compound  case  theory  remark  result
decomposition of adsorbed CCHCHCHCCHCHC to adsorbed CCHCHCHC and adsorbed CHCHC on Rh(111) with 4.0 preadsorbed N atoms per nm²  periodic surface cell of 1.01 square nanometres  r2SCAN+rVV10//rev-vdW-DF2  the same calculation in rev-vdW-DF2 missed its lab check on clean surfaces' barriers; the layer rearranges into a higher form than its reference, and a lower one may exist; the slab's lower magnetic state isn't used  transition-state energy relative to the adsorbed reactant 1.39 eV; Ea of the reverse step, with the products adsorbed apart as the reference 1.13 eV; ΔETS relative to the clean surface (gas-phase reference for both) 1.11 eV
amorphous Ga-Zn oxide (Ga:Zn = 2:1)  Ga atom (bonded to 4 O; 3.29 Å from the defect) at an O vacancy holding one H (charge -1; as H on metal; the missing O was bonded to 3 Ga; nearest metals Ga at 1.4 Å, Ga at 1.6 Å, Ga at 2.2 Å, Ga at 3.4 Å and Zn at 3.4 Å)  DFT (r2SCAN)  such values missed their lab check; a learned potential made the glass; metals trap two of the electrons, and in HSE06 such forms are almost never as stable as charge +1  ⁷¹Ga quadrupole coupling C_Q (eQV_zz/h) -12.4 MHz; electric field gradient asymmetry parameter 0.80
BH* on Ru(0001)  periodic surface cell of 1.02 square nanometres  RPBE//rev-vdW-DF2  -  average formation energy per adsorbate with respect to BH₃ and H₂ gases, 21.6 adsorbates/nm² -1.15 eV; average formation energy per adsorbate with respect to BH₃ and H₂ gases, 23.6 adsorbates/nm² -1.06 eV
bare Mo(110) surface  N atom (bonded to 2 C and Hf) of intact adsorbed Hf(NMe2)4, adsorption density 0.89 nm⁻²  r2SCAN ΔSCF on r2SCAN+rVV10 geometries  not checked against measurements  N 1s core-electron binding-energy shift excluding final-state relaxation, relative to N coordinated by 2 C and Hf in gas-phase Hf(NMe₂)₄, once the work function of the surface without adsorbates is added 1.61 eV
low quartz (silica)  S–H complex (S(O)–Hᵢ), charge +1, C1 symmetry, atom: the defect's H, with 1 S as neighbours  DFT (r2SCAN)  -  highest single-atom vibrational wavenumber with all other atoms frozen 2388 cm⁻¹; single-atom vibrational frequency along the axis of intermediate stiffness with all other atoms frozen 847 cm⁻¹; ν̃_E (softest axis, all other atoms fixed) 712 cm⁻¹
4H-silicon carbide  O–O complex (O(C)–Oᵢ), 4H polytype, charge +1, spin 1/2, on the hexagonal site of C, about Cs symmetry, nucleus: Si with 4 C at 1.88 to 1.90 Å, 3.05 Å from the atom with the most spin, mean of 2 alike  PBEsol on HSE06 geometries  this charge is never the stable one; the isotropic part lacks core polarization  isotropic part of the ²⁹Si hyperfine tensor -22.9 MHz; ²⁹Si dipolar hyperfine coupling T (A∥ = a_iso + 2T) -0.79 MHz
Si at the Σ5 (210)[001] symmetric tilt grain boundary in fcc Ir  one solute atom per 0.83 nm²  DFT (PBEsol)  the same calculation in r2SCAN missed its lab check  segregation energy at the most stable site, relative to a substitutional site in bulk Ir (negative = favorable segregation) -1.28 eV
the reaction chd* → cyclo[CH2CHCHCHCHCH]* + H* on Al-terminated Al3Ti(110)  chd: 1,3-cyclohexadiene  harmonic transition-state theory on optB88-vdW//rev-vdW-DF2  the same calculation in rev-vdW-DF2 missed its lab check on barriers  200 °C forward rate constant, log10(k/s⁻¹) 4.3; 300 °C forward rate constant, log10(k/s⁻¹) 5.8; 400 °C forward rate constant, log10(k/s⁻¹) 6.9; log10 of the reverse rate constant in s⁻¹ at 300 °C, per site at unit coverages 6.2; log10 of the reaction probability per gas-surface collision at 300 °C -4.0
gaseous trifluoroiodomethane (CF3I)  C atom (bonded to 3 F and I), molecule in vacuo  r2SCAN ΔSCF on r2SCAN+rVV10 geometries  -  C 1s CEBE (vs. vacuum, calibrated to one measured line) 299.06 eV; shift in C 1s core ionisation energy relative to carbon attached to 4 H in CH₄ gas 8.22 eV; C 1s CLS in the initial-state approximation, relative to C bonded to 4 H in an isolated CH₄ molecule 8.93 eV; final-state term of ΔBE(C 1s) vs. gas-phase CH₄ (reference C bonded to 4 H) -0.71 eV
pristine W(110)  tetrakis(tert-butoxo)hafnium adsorbed on a full inhibitor layer of acetylacetone (enol) (bound by Hacac → C5H7O2* + ½ H2; 2.7 per nm²), less one molecule per cell,, 1.48 nm² periodic slab model  rev-vdW-DF2//r2SCAN+rVV10  not checked against measurements; its electronic state is in doubt  molecular E_ads, negative for exothermic adsorption -0.88 eV
gaseous Mo(MeCp)(CO)⁻  triplet, anion of: carbonyl(methylcyclopentadienyl)molybdenum  B2GP-PLYP-D3(BJ)//ωB97X-D3(BJ)  a ground state's spin is unsure; spin-contaminated; an electronic state is unsure  Eel(quintet) − Eel(triplet) 0.04 eV
gaseous TaCl5(NMe3)  name: pentachloro(trimethylamine)tantalum  ωB97M-V without VV10//ωB97X-D3(BJ)  not checked against measurements  mean static electronic polarizability volume α′ 24.2 Å^3
the reaction Al(CH3)* → Al* + CH3* on Al/Ni-terminated NiAl(110) precovered with 12.8 Al per nm²  0.94 nm² cell  rev-vdW-DF2  this method puts whole depositions too far uphill; the surface itself rearranges  energy change of the surface reaction, each species adsorbed on its own 0.32 eV
amorphous multicomponent oxide with In, Ga and Zn cations in a mole ratio of 4:2:3  O atom (bonded to 2 In and 2 Zn; 3.30 Å from the defect) at an O vacancy (charge +2; the missing O was bonded to 2 In and 2 Zn; nearest metals Zn at 2.3 Å, In at 2.5 Å, Zn at 2.6 Å, In at 3.1 Å and In at 3.3 Å)  HSE06 on r2SCAN geometries  such values missed their lab check; a learned potential made the glass  ¹⁷O C_Q -1.32 MHz
hydroxylated m-ZrO₂(-111) with 4.5 bridging OH/nm²  reaction O-H* + MoOF4 → O-MoOF3* + HF, A = 1.33 nm², P = 10 Pa  transition-state theory on ωB97M-V//r2SCAN+rVV10  r2SCAN+rVV10 missed its lab check on sticking probabilities; a lower path may exist; includes a rearrangement of the surface; other bonds change too  log10 of the site-normalized net reaction rate in s⁻¹ at 150 °C, with competing channels neglected 2.8; log10 of the site-normalized net reaction rate in s⁻¹ at 250 °C, with competing channels neglected 4.1; log10 of the site-normalized net reaction rate in s⁻¹ at 350 °C, with competing channels neglected 4.2; log10 of the site-normalized net reaction rate in s⁻¹ at 450 °C, with competing channels neglected 4.2
O at an interstitial site in amorphous In-Ga-Zn oxide (In:Ga:Zn = 2:1:1 at. ratio)  peroxide site, bond lengths at q = 0: O(1)–Ga 2.09 Å, O(1)–In 2.29 Å, O(2)–In 2.18 and 2.19 Å  HSE06 (relaxed in HSE06)  a learned potential made the glass; not checked against measurements, and a related check on crystals missed; one site in one model  (0/-1) level's depth below the conduction band minimum 0.55 eV; (-1/-2) level's depth below the conduction band minimum 1.08 eV; (0/-2) level relative to the valence band maximum 1.58 eV; (0/-1) level relative to the valence band maximum 1.84 eV; (-1/-2) level relative to the valence band maximum 1.31 eV
CO on an a-InGaZnO₄ surface with an OH density of 6.9 nm⁻²  coverage 0.86 × 10¹⁴ cm⁻², molecular state  rev-vdW-DF2//r2SCAN+rVV10  not checked against measurements; one small patch, and a learned potential made the glass; the surface is metastable, as it has a lower form; at best metastable, as a reacted form is lower in r2SCAN+rVV10; a bond of the surface opens  electronic adsorption energy ΔE_ads, exothermic negative -0.42 eV
rutile tin dioxide  substitutional Li impurity at the Sn site, defects of charge -3 at 1 × 10²⁰ cm⁻³, no scattering by free electrons or holes  HSE06 (partly with r2SCAN force constants) + T-matrix and Boltzmann transport  the same calculation in r2SCAN missed its lab check on dopants that give free carriers; the defect's scattering is probably a little low  phonon thermal conductivity normal to the c-axis at 300 K 27.3 W m⁻¹ K⁻¹; κL ∥ c at 300 K 37.3 W m⁻¹ K⁻¹
ordinary bond between two As atoms in the near-interface region of Al₂O₃ on (001)-oriented, As-terminated In₀.₅Ga₀.₅As  1.2 Å into the In0.5Ga0.5As from interface 1, the upper As-terminated (001) face of In0.5Ga0.5As against Al2O3, total charge 0, reaction: among the atoms of As-As + HF, a step that breaks As-As, Al-O and F-H and forms As-As, As-H, Al-F and Al-F  DFT (r2SCAN)  one path at one site in one model; an end point may not be fully relaxed; the path dips below its start; not checked against measurements  EIS relative to neutral site + HF(g) -0.22 eV
TiF(a) → Ti(a) + F(a) on the Si-terminated (111) face of the C54 polymorph of TiSi₂  -  harmonic transition-state theory on optB88-vdW//rev-vdW-DF2  the same calculation in rev-vdW-DF2 missed its lab check on barriers  200 °C forward rate constant, log10(k/s⁻¹) 1.4; 300 °C forward rate constant, log10(k/s⁻¹) 3.3; 400 °C forward rate constant, log10(k/s⁻¹) 4.6; log10 of the reverse rate constant in s⁻¹ at 300 °C, per site at unit coverages 12.4
interstitial Al solute atom in organically modified silicate glass (SiCOH) with two methyl groups to every three Si  EF at midgap  PBEsol on r2SCAN geometries  not checked against measurements; the glass is a bond-switching model  energetically favored charge state 1 e
amorphous-phase Ga₂O₃  O atom (neighbours Ga at 1.95 Å (which has 3 O), Ga at 1.97 Å (5 O), Ga at 2.00 Å (4 O), Ga at 2.10 Å (5 O); 2.22 Å from the defect) at an O vacancy (charge 0; the missing O was bonded to 3 Ga; nearest metals Ga at 1.6 Å, Ga at 1.6 Å, Ga at 1.9 Å, Ga at 3.4 Å and Ga at 3.5 Å)  HSE06 ΔSCF on r2SCAN geometries  not checked against measurements; a learned potential made the glass  ΔBE(O 1s) relative to the O mean in the defect-free film 0.73 eV
fluorite calcium fluoride  interstitial Ni  DFT (r2SCAN)  a lower state may be missing  no. of unpaired electrons for defect charge +3 3; no. of unpaired electrons for defect charge +2 2; no. of unpaired electrons for defect charge +1 1; no. of unpaired electrons for defect charge 0 0.0; no. of unpaired electrons for defect charge -2 0.0; Ni site-projected magnetic moment inside the PAW augmentation sphere, defect charge +3 2.03 Bohr magnetons
amorphous multicomponent oxide with In, Ga and Zn cations in a mole ratio of 1:1:4  O atom (bonded to 2 Ga and 1 Zn; 3.05 Å from the defect) at interstitial H (charge +1; as a hydroxyl; nearest metals Zn at 2.3 Å, Ga at 2.4 Å, Ga at 2.7 Å, Zn at 2.8 Å and Zn at 3.2 Å)  HSE06 on r2SCAN geometries  such values missed their lab check; a learned potential made the glass; includes a lasting rearrangement of the glass  ¹⁷O C_Q 5.83 MHz